Simulation summary

compound, symmetry, system, functional, theoretical E_gap [eV]
BaPb₃O₄, P3̄m1, -, HSE06, 2.39
Ge₃Si, P4̄m2, start: r²SCAN, GW (G₀W₀@r²SCAN), 1.03
MgHg4Te5, I-4, -, HSE06+D3, 0.76
Ag3AuO2, R-3m, -, DD-RSH-CAM with spin-orbit coupling, 2.02